Compound & Theory & Remark & Segregation energy relative to the most stable site in bulk Ru (negative = favourable) [eV] \\
\hline
Sc grain-boundary diffusion in the (10-11)[1-210] symmetric tilt GB of HCP Ru & r2SCAN meta-GGA & this method missed its lab check & -0.47 \\